clean (0001) surface of ruthenium, reaction [C4H9S]* + AlMe3 → Me* + [C4H9S]AlMe2* (AlMe3 = trimethylaluminium) at a full inhibitor layer of butanethiol (bound by BuSH → C4H9S* + ½ H2; 5.7 per nm²), less one molecule per cell,, lateral cell area: 1.57 nm² | rev-vdW-DF2//r²SCAN+rVV10 (remark: not checked against measurements; the separated products may be too high) | reaction energy between isolated reactants and isolated products: 1.11 eV
Mo(110) at a terrace loading of 0.9 F/nm², etch step *MoF2 + *F → MoF3(g) (the Mo is an adatom, and takes F from the terrace), lateral cell area of 1.12 nm² | RPBE//r²SCAN+rVV10 (remark: not checked against measurements; a structure isn't fully relaxed; its electronic state is in doubt) | reaction energy excluding product desorption: 0.74 eV
amorphous SiO2 with 4.1 OH per nm², reaction [CH3O3S]* + HfCp(NMe2)3 → NMe2* + [CH3O3S]Hf(C5H5)(NMe2)2 (HfCp(NMe2)3 = (cyclopentadienyl)tris(dimethylamido)hafnium) at a full inhibitor layer of methanesulfonic acid (bound by MeSO3H + OH* → CH3SO3* + H2O; 3.4 per nm²), 1.45 nm² cell | optB88-vdW//r²SCAN+rVV10 (remark: not checked against measurements; one patch of a glass that a learned potential made; the slab has a lower form) | reaction energy from the separated reactants to the adsorbed products: -1.67 eV | reaction energy between isolated reactants and isolated products: -0.47 eV